First-principles data

Calculations on Li2TaSbO6 in R3 (ε_biax = -1.2% in the (11-20) plane) with RPBE (remark: doubtful) yield a hole eff. mass (directional harmonic avg.) of 2.063 m_e.

With GGA-PBE, we obtain for InGa4P5 in Imm2 a hole eff. mass (directional harmonic avg.) of 0.198 m_e.

With GGA-PBEsol, we obtain for In2MoO6 in P-31m (remark: doubtful) a hole eff. mass (directional harmonic avg.) of 1.085 m_e.

Calculations on Ge2As2Te5 in P-3m1 (ε_biax = -0.8% in the (0001) plane) with LDA (remark: doubtful: the gap is so narrow that the bands may be inverted) yield a hole eff. mass (directional harmonic avg.) of 0.098 m_e.

Calculations on Al4PAs3 in Pc (at the lattice parameters of Ga4PAs3) with GGA-PBEsol yield a hole eff. mass (directional harmonic avg.) of 0.263 m_e.

Calculations on B1 MgS (under biaxial strain of +2% in the (001) plane, other dimensions fixed) with GGA-PBEsol yield a hole eff. mass (directional harmonic avg.) of 0.482 m_e, an energy relative to the unstrained structure of 7.687 meV/atom and an average in-plane normal stress (+ tensile, − compressive) of 3.433 GPa.

With GFN1-xTB (tight binding), we obtain for Mo2S3Se in P-3m1 (ε_biax = +3% in the (0001) plane) (remark: doubtful: it relaxed to a cell whose proportions differ from the given one's by over 8%) a hole eff. mass (directional harmonic avg.) of 1.163 m_e, an energy relative to the unstrained structure of 17.60 meV/atom and an average in-plane normal stress (+ tensile, − compressive) of 4.844 GPa.

Calculations on CaSnPbCl6 in P312 with GGA-PBEsol yield a hole eff. mass (directional harmonic avg.) of 0.847 m_e.

Calculations on Cu3TeS3Cl in R3m with GGA-PBEsol yield a hole eff. mass (directional harmonic avg.) of 0.842 m_e.

Calculations on InAl3N4 in P3m1 with GGA-PBE yield a hole eff. mass (directional harmonic avg.) of 0.710 m_e.

Calculations on W2S3Se in Cm (at 2 GPa) with GFN1-xTB (tight binding) yield a hole eff. mass (directional harmonic avg.) of 0.558 m_e.

With LDA+SOC, we obtain for Ga2PAs in Pmn2_1 (ε_biax = -2% in the (001) plane) a hole eff. mass (directional harmonic avg.) of 0.136 m_e.

With r2SCAN+rVV10, we obtain for Sc5BN6 in R32 a hole eff. mass (directional harmonic avg.) of 0.695 m_e.

With GGA-PBEsol, we obtain for glaserite-type K3NaSe2O8 (+3% uniaxial deformation along [1-100]) (remark: doubtful: two programs disagree under PBEsol) a hole eff. mass (directional harmonic avg.) of 4.837 m_e.

With GGA-PBE, we obtain for tetragonal SrZrO3 a hole eff. mass (directional harmonic avg.) of 2.339 m_e.

With GGA-PBE, we obtain for CaSrTi2O6 in P4mm (remark: doubtful) a hole eff. mass (directional harmonic avg.) of 1.458 m_e.

With LDA, we obtain for HgP4 in P2_1/c a hole eff. mass (directional harmonic avg.) of 0.210 m_e, an arithmetic mean of the Voigt and Reuss shear moduli of 22.95 GPa, an aggregate Young's modulus Y (VRH) of 60.38 GPa, a Poisson's ratio (Voigt–Reuss–Hill average) of 0.316 and a speed of sound (longitudinal, polycrystalline) of 4.003 km/s.

Calculations on CdMg3O4 in P3m1 (+1.8% [0001]/[11-20] shear strain) with GGA-PBE yield a hole eff. mass (directional harmonic avg.) of 1.198 m_e, an energy relative to the unstrained structure of 0.463 meV/atom and a shear stress of 0.618 GPa.

Calculations on BaSrZr2O6 in Pmm2 with LDA (remark: doubtful) yield a hole eff. mass (directional harmonic avg.) of 1.208 m_e.

With r²SCAN, we obtain for HfTi3O8 in Immm (under biaxial strain of +3.6% in the (001) plane, other dimensions fixed) a hole eff. mass (directional harmonic avg.) of 2.205 m_e and an average in-plane normal stress (+ tensile, − compressive) of 19.83 GPa.

With LDA, we obtain for WMoS2Se2 in Pm (under biaxial strain of -4.5% in the (001) plane, other dimensions fixed) a hole eff. mass (directional harmonic avg.) of 0.998 m_e.

With revPBE+D3(BJ), we obtain for In2GaAlS6 in P-6m2 a hole eff. mass (directional harmonic avg.) of 0.836 m_e.

Calculations on InBN2 in P3m1 with GGA-PBE yield a hole eff. mass (directional harmonic avg.) of 0.393 m_e.

Calculations on La3NbO7 in Cmcm (+1.2% uniaxial deformation along [100]) with r²SCAN yield a hole eff. mass (directional harmonic avg.) of 2.040 m_e, an energy relative to the unstrained structure of 1.131 meV/atom and a uniaxial stress σ (positive in tension) of 2.143 GPa.

Calculations on CdH2O2 in P-3m1 (+4.5% uniaxial strain along [11-20], other dimensions held) with r2SCAN+rVV10 yield a hole eff. mass (directional harmonic avg.) of 1.184 m_e, an energy relative to the unstrained structure of 6.370 meV/atom and a uniaxial stress σ (positive in tension) of 5.091 GPa.

Calculations on matlockite-type SrFCl with rev-vdW-DF2 yield a hole eff. mass (directional harmonic avg.) of 1.537 m_e.

Calculations on Al2PAs in P3m1 (+1.2% [1-100]/[0001] shear strain) with GGA-PBEsol yield a hole eff. mass (directional harmonic avg.) of 0.329 m_e, an energy relative to the unstrained structure of 0.323 meV/atom and a shear stress of 0.397 GPa.

With GGA-PBE, we obtain for Ba3SrHf2O8 in Amm2 a hole eff. mass (directional harmonic avg.) of 1.702 m_e.

With GGA-PBE, we obtain for wurtzite AlSb in P63mc (-1.5% biaxial strain in the (0001) plane) a hole eff. mass (directional harmonic avg.) of 0.204 m_e, an energy relative to the unstrained structure of 5.009 meV/atom and an average in-plane normal stress (+ tensile, − compressive) of -1.813 GPa. As measured, unstrained AlSb (F-43m) has a hole mass of 0.4 m_e.

Calculations on SnGeSi2O8 in P1 (+1% biaxial strain in the (001) plane, other dimensions held) with LDA yield a hole eff. mass (directional harmonic avg.) of 2.581 m_e, an energy relative to the unstrained structure of 0.414 meV/atom and an average in-plane normal stress (+ tensile, − compressive) of 0.422 GPa.

Calculations on Ge5SiN8 in R-3m (-2.4% uniaxial deformation along [1-100]) with LDA (remark: doubtful) yield a hole eff. mass (directional harmonic avg.) of 0.786 m_e.

Calculations on HfGeO4 in Pmmn with SCAN yield a hole eff. mass (directional harmonic avg.) of 1.452 m_e.